First-principles data

compound  symmetry  theory  remark  formation energy referenced to the F$\bar{4}$3m phases of CdS and CdO [meV atom⁻¹]
Cd2SO  P-4m2  PET-OMat-S (machine-learned potential)  doubtful: the cell and its end members may not have kept one structure  56.95